Compound & Space group & Case & Method & Result \\
\hline
ScAlN$_{2}$ & P2/m, #10 & - & PBEsol & computed band gap 0.68 eV \\
Ta$_{2}$NbAsP$_{2}$ & Amm2, #38 & - & LDA & density of states within about 0.2 eV of the Fermi energy 0.175 states/eV per atom \\
Sn2Ge4SiC & Fmm2 & +2.4% uniaxial strain along [001], other dimensions held & HSE06 & computed band gap 0.00 eV \\
pyroxene-type BiGaO$_{3}$ & - & - & PBEsol & lowest optical phonon frequency at Γ (imaginary shown as negative) 16.98 cm-1; average ε$_{∞}$ 5.323; directionally averaged long-wavelength refractive index 2.307 \\